Ca-Pt-Cu compound Ca₂PtCu in Amm2 by r2SCAN -> average Bader charge of Ca 1.35 e, average Bader charge of Pt -1.80 e, average Bader charge of Cu -0.90 e
BaCu6Ge2 in P4/mmm by r2SCAN -> average Bader charge of Ba 1.30 e, average Bader charge of Cu -0.04 e, average Bader charge of Ge -0.53 e
La-Pd-Al compound La₃Pd₃Al in Cmcm by r2SCAN -> average Bader charge of La 1.32 e, average Bader charge of Pd -1.52 e, average Bader charge of Al 0.60 e
Zn-Ga compound Zn₄Ga₃ in Immm by r2SCAN -> average Bader charge of Zn 0.06 e, average Bader charge of Ga -0.08 e
CaYNi2Si4 in Amm2 by r2SCAN -> average Bader charge of Ca 1.36 e, average Bader charge of Y 1.70 e, average Bader charge of Ni -0.93 e, average Bader charge of Si -0.30 e
SrZnNi(PO₄)₂ in P1̄ by r2SCAN+U -> average Bader charge of Sr 1.71 e, average Bader charge of Zn 1.41 e, average Bader charge of Ni 1.39 e, average Bader charge of P 3.87 e, average Bader charge of O -1.53 e
Rh-Ir-Al compound Rh₂IrAl in I4/mmm by r2SCAN -> average Bader charge of Rh -0.55 e, average Bader charge of Ir -0.99 e, average Bader charge of Al 2.10 e
C₁₄H₁₀CoN₈O₂ in C2/m by r2SCAN+rVV10 -> average Bader charge of Co 1.47 e, average Bader charge of C 0.62 e, average Bader charge of O -0.66 e, average Bader charge of N -1.26 e, average Bader charge of H 0.13 e